{"formula": "NbV₃Ni₈", "sg": "Immm, no. 71", "case": "under biaxial strain of +0.5% in the (001) plane", "xc": "CHGNet 0.3.0 (machine-learned potential)", "energy relative to the unstrained structure [meV atom⁻¹]": 0.627, "average in-plane stress (σ_xx + σ_yy)/2 (tensile > 0) [GPa]": 1.640}
{"formula": "ordered Mg₀.₅Hg₀.₅SnAs₁.₅P₀.₅", "sg": "P1, no. 1", "case": "under biaxial strain of +0.75% in the (001) plane", "xc": "r2SCAN meta-GGA", "energy relative to the unstrained structure [meV atom⁻¹]": 0.680, "average in-plane stress (σ_xx + σ_yy)/2 (tensile > 0) [GPa]": 0.526}
{"formula": "Al₄SiC₄", "sg": "P6₃mc, no. 186", "case": "under uniaxial strain of +2% in the [1-100] direction", "xc": "MS2", "energy relative to the unstrained structure [meV atom⁻¹]": 4.446, "σ (uniaxial, tension positive) [GPa]": 6.401}
{"formula": "2H-SiC", "sg": "P6₃mc, no. 186", "case": "under uniaxial strain of -1.6% in the [1-100] direction", "xc": "DFT (PBEsol)", "energy relative to the unstrained structure [meV atom⁻¹]": 4.101, "σ (uniaxial, tension positive) [GPa]": -7.736}